Calculated properties

triclinic HgGaCl$_4$ (No. 2), species: GaCl3; rev-vdW-DF2; energy to give off solid GaCl3: 0.19 eV per formula unit of GaCl₃; weight fraction released as GaCl$_3$ in the first step: 42.7 %